| compound | space group | system | functional | remark | surface formation energy [J/m²] |
|---|---|---|---|---|---|
| Pd$_6$Se(101) | Pnma | - | r2SCAN meta-GGA | - | 1.1 |
| La$_2$Al$_2$Sn(310) | P4/mbm | - | r2SCAN meta-GGA | perhaps lowered by a distortion | 0.9 |
| Rh$_3$SnBi$_2$(110) | Cmcm | - | r2SCAN meta-GGA | - | 1.1 |
| scheelite-type strontium chromate(VI) | - | (112) face, spin-unpolarized | r2SCAN meta-GGA | - | 0.5 |